Computed values

We ran r2SCAN+SOC on a Ge atom occupying a Sb lattice site (Ge_Sb) in cuprostibite (dicopper antimonide) (1 in 8) and found that its density of states within about 0.4 eV of the Fermi energy is 0.288 states/eV per atom.
When a neutral Ti vacancy (12-fold site) in Ti2CSi in Pmm2 (under +0.8% of biaxial strain in the (001) plane (on the ordered crystal's own axes), 32-atom cell) is calculated with LDA, the density of states within about 0.4 eV of the Fermi energy is 0.660 states/eV per atom.
We ran r²SCAN on a neutral B interstitial in C15 CaIr2 in Fd-3m (24-atom cell) and found that its density of states within about 0.4 eV of the Fermi energy is 0.680 states/eV per atom.
We ran PBE on a neutral Al monovacancy (V_Al) (10-fold site) in YCu4Al8 in Immm, No. 71 (26-atom cell) and found that its density of states within about 0.4 eV of the Fermi energy is 0.268 states/eV per atom.
When a sheet of Ca2CuO2Br2 is calculated with PBE (remark: doubtful), the density of states within about 0.4 eV of the Fermi energy is 0.114 states/eV per atom.
We ran rev-vdW-DF2 on α-chromium and found that its density of states within about 0.4 eV of the Fermi energy is 0.808 states/eV per atom.
We ran PBE on a Sn atom occupying a Bi lattice site (Sn_Bi) in NiAs-type platinum monobismuthide (25% Sn) and found that its density of states within about 0.4 eV of the Fermi energy is 0.457 states/eV per atom.
When TaWS2Se2 in P3m1 is calculated with r2SCAN+rVV10, the density of states within about 0.4 eV of the Fermi energy is 0.335 states/eV per atom.
When a Ni atom occupying a Mg lattice site (Ni_Mg) in MgIrAl2 in Fm-3m, No. 225 (1 in 8) is calculated with PBE, the density of states within about 0.4 eV of the Fermi energy is 0.314 states/eV per atom.
When B2NAs in C2/m is calculated with PBE, the density of states within about 0.4 eV of the Fermi energy is 0.142 states/eV per atom.
When a neutral C vacancy (next to 4 V and 2 Zr) in ZrVC2 in P4/mmm (under +1.5% of biaxial strain in the (001) plane, 32-atom cell) is calculated with PBEsol, the density of states within about 0.4 eV of the Fermi energy is 0.393 states/eV per atom.
We ran PBEsol on AlCo3 in Pm-3m, No. 221 and found that its density of states within about 0.4 eV of the Fermi energy is 1.452 states/eV per atom, its spin polarization near EF is -66.97 %, its largest local magnetic moment (spin contribution) is 1.285 Bohr magnetons, its free-carrier plasma energy averaged over all directions is 4.368 eV, its orientation-averaged ρλ product is 7.748 10⁻¹⁶ Ω m² and its mixing energy relative to Al and Co in the Fm-3m structure is -194.9 meV/atom.